First-principles data

crystal  space group  system  method  result  experiment
pseudobrookite-type Ti₂MgO₅  -  +1.6% (010) biaxial strain, out-of-plane dimension fixed  hybrid DFT (HSE06)  calculated bandgap energy 4.35 eV  unstrained Ti2MgO5 (pseudobrookite, Cmcm): band gap 3.4 eV
MoWB4  R-3m  R-3m order with 14% unlike pairs  DFT (r2SCAN)  atomic volume 9.1 Å3/atom  -
CSe₂  Pa-3, No. 205  -  rev-vdW-DF2  effective mass of electrons 1.71 m_0  -
GaPd₂Zr  Fm-3m, No. 225  -  HSEsol  calculated bandgap energy 0.00 eV  -
PtHfGe  Pnma, No. 62  under biaxial strain of +1.5% in the (010) plane  DFT-PBEsol  E(ε) − E(0) 6.591 meV per atom; average in-plane stress (tensile positive) 4.086 GPa  -
Gd2Mn2O7  Fd-3m  -  PBE+U  atomic volume 11.8 Å3/atom  -
GeSi₁₂C  R3m, No. 160  under biaxial strain of +0.5% in the (0001) plane  DFT-PBEsol  N(E) within ~0.4 eV of E_F 0.072 states/eV per atom; E(ε) − E(0) 0.582 meV per atom; average in-plane stress (tensile positive) 1.026 GPa  -
RbCdSbCl6  P312  -1.2% biaxial strain in the (0001) plane  DFT (r2SCAN)  E(ε) − E(0) 0.873 meV per atom; average in-plane stress (tensile positive) -0.334 GPa  -
Ga₃Ba₃Si₂SbO₁₄  P321, No. 150  -  hybrid DFT (HSE06)  theoretical density 5.206 g/cc; avg. NN distance r_NN 1.859 Å; unit-cell parameter a 8.517 Å; c-axis lattice parameter 5.194 Å; average nearest-neighbor distance at the 8-coordinate Ba site 2.799 Å  -
Hf3ZrAs4O2  Amm2  -  MACE-MPA-0 (machine-learned potential)  formation energy from the elements -1.41 eV atom⁻¹  -
Sn₃As₄  P-43m, No. 215  under 1 GPa pressure  MS2  effective mass of electrons 0.27 m_0  -
NiKO₆I  P312, No. 149  +2.4% uniaxial strain parallel to [0001]  WC  calculated direct band gap 1.354 eV  -